Computed values

With DFT (PBEsol), we obtain for Mo randomly substituted for Sc in scandium trialuminide (Pm-3m) (c = 5.8/100 per lattice site, or 23% relative to Sc sites only) a typical distance from Mo to the nearest Mo of 4.37 Å, a typical distance from Mo to the nearest Sc of 3.86 Å, a typical distance from Mo to the nearest Al of 2.68 Å, a typical distance from Sc to the nearest Sc of 4.00 Å, a typical distance from Sc to the nearest Al of 2.84 Å and a typical distance from Al to the nearest Al of 2.81 Å.